compound; symmetry; functional; remark; top optical phonon [cm-1]
Fe2 V2 W1; R-3m; GGA-PBEsol; without LO-TO splitting; 318
Bi1 Ga1 H1 K1; P3m1; PET-OMat-S (machine-learned potential); without LO-TO splitting; 1454
Cr4MgGa; P4/nmm; GGA-PBEsol; "not the ground state; doubtful; without LO-TO splitting"; 354
Au3 Cd4; Immm; PET-OMat-S (machine-learned potential); without LO-TO splitting; 145
Au2 In2 Sb1; P3m1; PET-OMAD-S (machine-learned potential); without LO-TO splitting; 144
Fe3CoPd4; P4/mmm; SevenNet-l3i5 (machine-learned potential); without LO-TO splitting; 280
Cu1 Mg4 Pd3; R-3m; GGA-PBEsol; without LO-TO splitting; 293
IrNiAg3Pt2; Cm; SevenNet-l3i5 (machine-learned potential); without LO-TO splitting; 206
IrCuC4; Cmmm; GGA-PBEsol; without LO-TO splitting; 764
Np1 Pt2; Fd-3m; PET-OMat-S (machine-learned potential); without LO-TO splitting; 218
Li2ZnSiSe2Te2; C2; PET-OMAD-S+D3(BJ) (machine-learned potential); without LO-TO splitting; 438
Ga5 La1 Ni1; P4/mmm; r²SCAN; without LO-TO splitting; 219
MgIr2O6; Cmmm; MACE-MPA-0 (machine-learned potential); without LO-TO splitting; 699
Cu1 Pt2 Zn1; Pmmm; PET-OMAD-S (machine-learned potential); without LO-TO splitting; 219
As1 Nb2 Ni1; P21/m; PET-OMat-S (machine-learned potential); without LO-TO splitting; 297
Hg1 Se7 Zn6; R3m; GGA-PBEsol; without LO-TO splitting; 240
N2 Ti1 Zn1; I-42d; GGA-PBEsol; without LO-TO splitting; 759
F6 Ir1 Na1 Rb1; P312; SevenNet-0 (machine-learned potential); without LO-TO splitting; 551
Ca8BiAsTe4Br2; C222; PET-OMat-S (machine-learned potential); without LO-TO splitting; 220
Ga2 Rh1; Fm-3m; LDA; without LO-TO splitting; 192
Al2 Cd2 O5; R3m; MACE-MPA-0 (machine-learned potential); without LO-TO splitting; 607
Ag2 Au1 In4; C2/m; GGA-PBEsol; without LO-TO splitting; 162
Co1 Ir1 Ni1; P3m1; SevenNet-0 (machine-learned potential); without LO-TO splitting; 249
Hg4 S3 Te3 Zn2; P3m1; SOGGA; without LO-TO splitting; 314